Computed values

bare TiN(100), surface N atom (bonded to 5 Ti, and to Al of the adsorbate; 0.2 Å above the adsorbate-free surface's top heavy atom; one of 2 alike) beside the adsorbed product of the step AlMe2(OiPr) → AlMe(OiPr)* + Me*, coverage 0.86 per nm² | r2SCAN on r2SCAN+rVV10 geometries (remark: the program warned about the relaxation's electronic state; the product may have lower forms) | Bader charge of N (ground state): -1.94 e | Bader charge of N (with the core hole, counting its charge): -1.58 e | range of the initial-state N 1s shifts over the like atoms (highest less lowest): 0.06 eV
p(2×2)-O/Ir(111) (0.25 ML, fcc hollow), N atom (in C2H7NSi; bonded to 2 C and Si, and to Ir of the surface) of reacted SiH3(NMe2) (split into C2H7NSi (on Ir and O), H (on Ir) and OH (with O from the slab, with no bond to the surface)), adsorbate coverage of 0.98 per nm² | r2SCAN on r2SCAN+rVV10 geometries (remark: other products may be lower) | Bader charge of N (ground state): -1.37 e | Bader charge of N (with the core hole, counting its charge): -1.27 e | adsorbate's gain of Bader electrons with the core hole (which overstates the charge transfer): 0.63
H–Si(100)(2×1) with one Si–H bond per dimer atom, N atom (in NO; bonded to O, and to 2 Si of the surface) of reacted NO (inserted into a surface Si-Si bond), adsorbate coverage of 0.85 per nm² | r2SCAN on r2SCAN+rVV10 geometries (remark: other products may be lower) | Bader charge of N (ground state): -1.06 e | local spin moment of N (ground state): 0.26 μB
GaN, complex formed by a substitutional aluminum impurity at the gallium site and a substitutional fluorine impurity at the nitrogen site, charge state 0 | r²SCAN | Bader charge of N (one atom 2.0 Å from the defect's centre): -1.80 e | Bader charge of N (one atom 2.2 Å from the defect's centre): -1.82 e | Bader charge of N (one atom 2.4 Å from the defect's centre): -1.83 e | Bader charge of Ga (one atom 2.8 Å from the defect's centre): 1.62 e | Bader charge of Ga (one atom 2.9 Å from the defect's centre, the lower in value of 2 sorts there): 1.23 e | Bader charge of Ga (one atom 2.9 Å from the defect's centre, the higher in value of 2 sorts there): 1.62 e
clean c-TaN(100) with a distorted structure, surface N atom (bonded to 4 Ta, and to Hf of the adsorbate; 0.2 Å above the adsorbate-free surface's top heavy atom) beside intact adsorbed Hf(NEtMe)4, adsorbate coverage of 0.65 per nm² | r2SCAN on r2SCAN+rVV10 geometries (remark: the thin slab distorts; the surface is metastable, as it has a lower form) | Bader charge of N (ground state): -1.67 e | Bader charge of N (with the core hole, counting its charge): -1.41 e
(0001) surface of β-Si3N4 with NH2 and NH coverages of 6.0 and 6.0 nm⁻², surface N atom (bonded to H and Si, and to Si of the adsorbate; donating an H bond to N; level with the adsorbate-free surface's top heavy atom) beside the adsorbed product of the step N-SiH2Cl* + N2H4 → N-SiH2(NHNH2)* + HCl (earlier: SiH2Cl2 binds at N-H and loses Cl as HCl), adsorbate coverage of 0.67 per nm² | r2SCAN on r2SCAN+rVV10 geometries (remark: the product may have lower forms) | Bader charge of N (ground state): -2.03 e | Bader charge of N (with the core hole, counting its charge): -1.60 e
uncovered (0001) face of ruthenium, N atom (bonded to 3 C and Al) of intact adsorbed AlH3(NMe3), adsorbate coverage of 0.99 per nm² | r2SCAN on r2SCAN+rVV10 geometries (remark: the hole is probably overscreened in this small cell) | Bader charge of N (with the core hole, counting its charge): -1.21 e | adsorbate's gain of Bader electrons with the core hole (which overstates the charge transfer): 0.47
2H-MoS2, complex formed by a substitutional nitrogen impurity at the sulfur site and a substitutional tungsten impurity at the molybdenum site, 2H polytype, at the measured lattice, charge -1, atom: N with 1 W at 2.01 Å and 2 Mo at 2.03 Å, part of the defect | r²SCAN | Bader charge of N (ground state): -1.16 e